Mo2GeN (#194)
functional: HSE03+SOC
density of states within about 0.2 eV of the Fermi level: 0.870 states/eV per atom

MgLaCuP2 (#156), -2.4% (11-20) biaxial strain
functional: HSE06
volume: 20.0 Å³ per atom

Pd4Ge (#10)
functional: r2SCAN+SOC
volume: 15.8 Å³ per atom

Cd2Hg3Zn3S8 (#156)
functional: r2SCAN
lowest optical phonon at the zone centre (negative if imaginary): 16.73 cm⁻¹
mean lattice thermal conductivity at 300 K: 1.284 W/(m K)
lattice thermal conductivity across the c axis at 300 K: 1.603 W/(m K)
mean lattice thermal conductivity at 300 K with a single isotope of each element: 1.306 W/(m K)